[PBEsol] NiPt5As (#47), Zn_{As} center, 1 of 4 replaced: near-Fermi-level density of states (DOS, window half-width ≈ 0.4 eV) = 1.137 states/eV per atom, M_tot per cell = 0.000 μ_B, largest local spin magnetic moment μ_spin = 0.705 μ_B
[PBEsol] Fe3Pt2Pd2Ni3 (P4mm): C13 = 184.7 GPa, C33 = 287.2 GPa, C44 = 120.5 GPa, largest local spin magnetic moment μ_spin = 2.961 μ_B, Poisson's ratio νH in the Hill approximation = 0.321
[MS1] ScAsTe (#62), (010) slab, film thickness 3.9 Å (remark: doubtful: it includes the strain energy of another functional's geometry): specific surface energy = 0.65 J m⁻²
[SOGGA] Co2C (#58), Sn_{Co} center, 1 of 16 replaced: near-Fermi-level density of states (DOS, window half-width ≈ 0.4 eV) = 0.845 states/eV per atom
[HISS] ZnSnTe2, V_{Te}^{0} center (next to 3 Zn) in a sheet, 36-site supercell (remark: doubtful): electron affinity (EA) = 4.47 eV
[PBEsol] Zr6RuBi2 (P31m), neutral Zr-on-Bi antisite, 27-atom cell, from the pure elements: defect formation enthalpy ΔHf = 1.91 eV
[HSE06] Hg2SnCs2Te4 (#12), (010) slab, film thickness 7.0 Å: calculated smallest direct gap = 1.716 eV
[HISS] CdSiSb2, (110)-oriented slab, approximately 9 Å thick, indexed in the ordered unit cell, with P on the outermost Sb sites: calculated smallest direct gap = 1.234 eV